Calculated properties

| crystal | symmetry | case | method | computed smallest valence-to-conduction band gap at the same k-point [eV] |
|---|---|---|---|---|
| Sr4CaO5(001) | I4/m | 10.1 Å thick film | DFT-HSE06 | 3.601 |
| InVO4 | - | (001) film, about 7 Å thick | DFT (LDA) | 1.744 |